Crystal	Space group	System	Functional	ΔEf [eV]
ScNbRuRh	F-43m	neutral Sc-on-Ru antisite, 32-atom cell, from the pure elements	r2SCAN+SOC	1.8
In3Mg2Ni3	P63/mcm	neutral Ni_Mg center, 32-site supercell, all Δμ = 0 relative to the elemental phases	r2SCAN+rVV10	0.5